Computed values

r2SCAN+rVV10 gives hexagonal yttrium hydroxide (P6₃/m, #176) a computed least direct gap of 4.34 eV.

r2SCAN+rVV10 predicts that CsPrCdSe3 (Cmcm) has a formation energy of -1.60 eV per atom.

r2SCAN+rVV10 gives the gold thorium fluoride Au₂ThF₆ (Ibam, #72) a density of 7.46 g/cm³, an energy above competing phases of 186 meV/atom and a cohesive energy of 4.82 eV/atom.

DFT-HSE06 predicts that the cesium thallium tin telluride CsTlSn₂Te₆ (P1, #1) has a computed least direct gap of 1.13 eV.

DFT-HSE06 gives LiTl2VO4 (I-4) a computed band gap of 3.61 eV.

DFT-PBE predicts that the lanthanum iridium copper germanide LaIrCuGe₂ (P4/nmm, #129) has a formation energy of -0.66 eV per atom.

DFT-r2SCAN gives FeThSbN (P4/nmm, #129) a largest atomic moment of 3.01 μB, a magnetisation of 0.00 T and a lead of parallel spins over the best other order of -222 meV per magnetic atom.

diffusion Monte Carlo on cohesion (with LDA's fixed nodes) gives Ca7Sb3ON (I4mm) a cohesive energy by diffusion Monte Carlo of 3.88 eV per atom.

r2SCANh gives the thorium tin oxide ThSn₂O₆ (C2/m, #12) a volume of 14.3 Å³ per atom.

r2SCAN+rVV10 gives Ga₂S₃O₁₀F₄ (P1, #1) a formation energy of -1.82 eV per atom.

DFT-r2SCAN gives Ni₉Bi intermetallic (I4/mmm, #139) (remark: the magnetic order is undecided) a net magnetic moment of 0.60 μB per atom.

r2SCAN+U predicts that VClF2 (Cc) has a shear modulus of 33 GPa and a Young's modulus of 78 GPa.

DFT-r2SCAN predicts that WKSbO₆ (C2, #5) has a density of 5.90 g/cm³ and a cohesive energy of 5.17 eV/atom. Experimentally, WKSbO6 (pyrochlore-related, Fd-3m) has a density of 5.4886 g/cm³ (powder, calculated from X-ray cell).

DFT-r2SCAN predicts that Li4(PO4)F (I-4) has a formation energy of -2.68 eV per atom.

DFT-r2SCAN gives the lanthanum cadmium aluminum oxide LaCdAlO₄ (I4mm, #107) a density of 6.74 g/cm³, an energy above competing phases of 113 meV/atom and a cohesive energy of 5.68 eV/atom.

DFT-r2SCAN gives K4SmZn3 (P-3m1) a volume of 44.4 Å³ per atom.

DFT-PBEsol predicts that the calcium thorium fluoride CaThF₆ (Cmmm, #65) has a computed least direct gap of 6.53 eV.

r2SCAN+U gives MnCl2 (P42/nmc) a computed band gap of 4.63 eV.

DFT-r2SCAN gives cobalt(II) telluride (P6₃/mmc, #194) a computed band gap of 0.00 eV.

DFT-r2SCAN predicts that K2Ni3S2 (R-3m) has a formation energy of -0.42 eV per atom.

DFT-r2SCAN predicts that the magnesium nickel manganese oxide Mg₂NiMn₃O₈ (C2/m, #12) has an energy above competing phases of 25 meV/atom.

RPBE gives CsRbAu₂ intermetallic (C2/c, #15) (compare: mixture) a band gap in RPBE of 1.40 eV.

DFT-HSE06 predicts that LiAgF2 (R-3m) has a computed band gap of 3.39 eV.

DFT-r2SCAN gives the tungsten osmium boride WOsB (Ima2, #46) a shear modulus of 143.1 GPa and a Young's modulus of 381 GPa.